DFT results

formula; symmetry; system; theory; density of states within about 0.4 eV of the Fermi energy [states/eV per atom]
TaNbN2; P3m1; Ti substituting for Nb (site 4 of 4), 25% Ti; r2SCAN+SOC; 0.238